Simulation summary

* WTi₃N₂ in Imma, no. 74: vdW-DF3-opt2 formation energy -1.2 eV/atom
* C15 Cr₂Nb, -2.4% uniaxial deformation along [110]: PET-OMat-S (machine-learned potential) lowest optical phonon at the zone centre (negative if imaginary) 187.2 cm⁻¹
* HgPb₂S₃ in Cmcm, no. 63: GGA-PBEsol formation energy -0.4 eV/atom
* Zn₃MgO₂S₂ in Pmm2, no. 25: r²SCAN highest zone-centre vibration of the computed cell 572.9 cm⁻¹
* AcCsTeSe in R3m, no. 160, -0.5% uniaxial deformation along [112̄0]: GGA-PBEsol volume 41 Å³/atom
* SnBa₂GeO₆ in P2₁, no. 4: LDA computed smallest direct gap 2.722 eV
* Pt₂HfCa in P4/mmm, no. 123: PET-OMat-S (machine-learned potential) shear modulus (Hill average) 37.59 GPa, Young's modulus (Hill average) 100.2 GPa, elastic constant C11 152.5 GPa, elastic constant C12 94.69 GPa, elastic constant C13 66.84 GPa, elastic constant C33 142.5 GPa
* AgY₃O₆ in P2/m, no. 10: GGA-PBEsol formation energy -2.7 eV/atom
* Pt4Si3Ge in Pm, -1% uniaxial strain along [001]: r²SCAN density of states within about 0.2 eV of the Fermi level 0.222 states/eV per atom, energy relative to the unstrained cell 0.921 meV/atom, uniaxial stress, positive in tension -1.946 GPa
* SnSrNa₂S₄ in I4̄2m, no. 121: TASK computed smallest direct gap 3.670 eV [experiment: SnSrNa2S4 (trigonal, R3c): band gap = 3.12 eV]
* Na₄H₂ClBr in P2/m, no. 10, P = 6 GPa: PET-OMAD-S (machine-learned potential) (remark: without LO-TO splitting) highest zone-center phonon 802 cm-1
* Hg3In3As2PSe3 in Cm: HSEsol computed band gap 0.3 eV